First-principles data

With r²SCAN+SOC, we obtain for N_i^{×} in triclinic TaW (space group P-1) (32-atom cell, W-rich) (remark: doubtful: it includes the strain energy of another functional's geometry) a formation enthalpy of -2.10 eV.

With r2SCAN, we obtain for Hf4NO (space group P-1) a density of electronic states g(E) within roughly 0.4 eV on either side of the Fermi level of 0.418 states/eV per atom.